DFT results

a-HfO$_2$ (6.7 OH/nm²), reaction O-H* + HfCp2Cl2 → O-Hf(C5H5)Cl2* + CpH (HfCp2Cl2 = dichlorobis(cyclopentadienyl)hafnium) at a full inhibitor layer of bis(dimethylamino)dimethylsilane (bound by SiMe2(NMe2)2 + H* → SiC4H12N* + C2H7N; 1.7 per nm²), less one molecule per cell,, surface cell area 1.19 nm² by HSE06-D3(BJ)//r2SCAN+rVV10 (remark: not checked against measurements; one patch of a glass that a learned potential made) -> ΔE, separated reactants → adsorbed products -1.58 eV, ΔE$_{rxn}$ (separated reactants → separated products) -0.84 eV
β-Si3N4(0001) with 6.0 OH and 6.0 NH per nm², reaction N-H* + RuO4 → N-RuO3(OH)*, 1.50 nm² cell, gas at 10 Pa by transition-state theory on r2SCAN+rVV10 (remark: this method missed its lab check on sticking probabilities; a lower path may exist; the product can fall back, so it assumes a further step that takes 1 s; the slab has a lower form; with estimated vibrations) -> log10(r$_{net}$ / s⁻¹) per site at 150 °C, competing reactions neglected -27.2, log10(r$_{net}$ / s⁻¹) per site at 250 °C, competing reactions neglected -24.4, log10(r$_{net}$ / s⁻¹) per site at 350 °C, competing reactions neglected -22.4, log10(r$_{net}$ / s⁻¹) per site at 450 °C, competing reactions neglected -21.0
AlNi (space group Pm$\bar{3}$m, #221), freestanding (100) thin film (t = 0.43 nm), 3 atomic planes, both outermost planes Al, [010] transport at 300 K by r2SCAN (remark: not checked against measurements) -> ballistic electrical conductance per unit width with a rigid -0.2 eV shift of the Fermi level 7.36 G₀/nm, ballistic electrical conductance per unit width with a rigid -0.1 eV shift of the Fermi level 8.05 G₀/nm, ballistic electrical conductance per unit width with a rigid +0.1 eV shift of the Fermi level 8.65 G₀/nm, ballistic electrical conductance per unit width with a rigid +0.2 eV shift of the Fermi level 8.84 G₀/nm
gaseous trifluoroacetylacetone (enol) (Htfac), C atom (bonded to H and 2 C), isolated molecule by r2SCAN ΔSCF on r2SCAN+rVV10 geometries -> C 1s core ionization energy (vacuum-level reference, calibrated using one measured peak) 290.93 eV, carbon 1s core-electron binding energy shift (ΔCEBE) from C bonded to 4 H in gaseous CH$_4$ 0.09 eV, C 1s XPS shift due to initial-state effects, relative to C with 4 bonded H neighbors in CH$_4$ vapor 1.26 eV, core-hole screening part of the C 1s CLS relative to C coordinated to 4 H in an isolated CH$_4$ molecule -1.17 eV
the reaction Ru(CH3C(O)CHC(CH2)O)(acac)* → Ru(acac)* + CH3C(O)CHC(CH2)O* on Ru(10-11), acac: acetylacetonate by rev-vdW-DF2 -> Ru-O bond length in the transition state (breaking bond) 2.93 Å, TS imaginary mode frequency with a frozen slab (absolute value) 95 cm^-1, net Bader charge of the adsorbate at the transition state -1.39 e, ZPE correction to E$_a$,fwd -0.10 eV
dissociation of C$_2$H$_7$O$_7$P$_2$⁻ into H⁺ and C$_2$H$_6$O$_7$P$_2$²⁻ in water, ligand, in any protonation state: 1-hydroxyethane-1,1-diphosphonate by ωB97M-V/SMD//B3LYP-D4 with 12 explicit outer waters plus a DLPNO-CCSD(T) correction found without them (remark: the method's mean absolute error on like measurements is 1.0 log units) -> acid dissociation constant (pKa) at 25 °C 0.8
an isolated pair of neutral Na and Xe atoms, lowest electronic state found, relative to the separate atoms by scalar-relativistic ωB97M-V (remark: not checked against measurements) -> interaction energy at a separation of 0.6 Å 676.4 eV, interaction energy at a separation of 0.7 Å 423.4 eV, interaction energy at a separation of 0.8 Å 264.2 eV, interaction energy at a separation of 0.9 Å 166.4 eV, interaction energy at a separation of 1 Å 108.1 eV, interaction energy at a separation of 1.1 Å 73.09 eV
otherwise clean GaN(10-10), with one Al atom in the nearest like top site that isn't bonded to the site, reaction H* + H* → H2(g) (recombinative desorption) at two bonded surface atoms (Ga-H and N-H), 1.32 nm² supercell by transition-state theory on r2SCAN+rVV10 (remark: this method missed its lab check on barriers) -> log10[k(700 °C)/s⁻¹] 1.2, log10[k(900 °C)/s⁻¹] 3.3, log10[k(1100 °C)/s⁻¹] 4.8